DFT results

InAl7N8 [Cm], interstitial Cr, an ordered alloy by HSE06 -> r_min(Cr–N), charge state q = +3 1.98 angstrom, r_min(Cr–N), charge state q = +2 2.06 angstrom, r_min(Cr–N), charge state q = +1 1.97 angstrom
2H-aluminum nitride, Cr(i) by HSE06 -> r_min(Cr–N), charge state q = +3 1.94 angstrom, r_min(Cr–N), charge state q = +2 2.04 angstrom, r_min(Cr–N), charge state q = +1 2.11 angstrom, r_min(Cr–N), charge state q = 0 2.14 angstrom
β-silicon nitride [P6_3/m], Cr(i) by r²SCAN -> r_min(Cr–N), charge state q = +3 2.30 angstrom, r_min(Cr–N), charge state q = +2 2.33 angstrom
h-BN [P63/mmc], Cr on B's site by DD-RSH-CAM -> r_min(Cr–N), charge state q = +1 1.76 angstrom, Cr dopant offset from the lattice site at q = +1 0.97 angstrom, r_min(Cr–N), charge state q = 0 1.83 angstrom, Cr dopant offset from the lattice site at q = 0 1.02 angstrom, r_min(Cr–N), charge state q = -1 1.90 angstrom, Cr dopant offset from the lattice site at q = -1 1.07 angstrom
Al3YN4 [Cm], Cr(Al), atomically ordered alloy, substitution at the 2a Wyckoff site, 4 neighbouring N atoms, average site–N distance 1.95 Å by r²SCAN -> r_min(Cr–N), charge state q = 0 1.88 angstrom, Cr dopant offset from the lattice site at q = 0 0.09 angstrom, r_min(Cr–N), charge state q = -1 1.98 angstrom, Cr dopant offset from the lattice site at q = -1 0.13 angstrom
GaAl7N8 [Cm], interstitial Cr, an ordered alloy by r²SCAN -> r_min(Cr–N), charge state q = +3 2.02 angstrom, r_min(Cr–N), charge state q = +2 2.07 angstrom, r_min(Cr–N), charge state q = +1 2.12 angstrom